compound & case & functional & remark & result \\
\hline
gas-phase dissociative electron attachment e⁻ + RhCp(PH3) → Rh(PH3)⁻ + Cp & - & ωB97M-V//ωB97X-D3(BJ) & not checked against measurements; a ground state's spin is unsure & thermodynamic energy threshold E$_{thr}$ at 0 K 2.65 eV \\
OH-terminated amorphous HfO$_2$ (6.7 OH nm⁻²) & reaction O-[C3H9Si]* + HfCpCl3 → O-Hf(C5H5)Cl2* + [C3H9Si]Cl (HfCpCl3 = trichloro(cyclopentadienyl)hafnium) at a full inhibitor layer of (dimethylamino)trimethylsilane (bound by SiMe3(NMe2) + H* → SiC3H9* + C2H7N; 2.5 per nm²), 1.19 nm² cell & HSE06-D3(BJ)//r2SCAN+rVV10 & not checked against measurements; one patch of a glass that a learned potential made & E(separated products) − E(separated reactants) 0.33 eV \\
amorphous InGaZnO_x (In/Ga/Zn molar ratio 5/1/6) & Zn atom (bonded to 4 O; 3.16 Å from the defect) at interstitial H (charge -1; as H on metal; nearest metals Zn at 1.7 Å, Zn at 1.8 Å, Zn at 2.7 Å, Zn at 3.1 Å and Zn at 3.2 Å) & LAK on r2SCAN geometries & such values missed their lab check; a learned potential made the glass; usually not the lowest form at this charge & C_Q(⁶⁷Zn) 24.3 MHz \\
surface reaction SiBr$_3$N(CH$_3$)$_2$_ads → N(CH$_3$)$_2$_ads + SiBr$_3$_ads on NbSi$_2$(10-12), Si termination & - & harmonic transition-state theory on rev-vdW-DF2 & this method missed its lab check on barriers & 200 °C forward rate constant, log10(k/s⁻¹) 2.5; 300 °C forward rate constant, log10(k/s⁻¹) 4.3; 400 °C forward rate constant, log10(k/s⁻¹) 5.6; log10 of the reverse rate coefficient in s⁻¹ per surface site at 300 °C, for unit coverages of the reacting species -5.9; reactive sticking coefficient at 300 °C (log10) -7.6 \\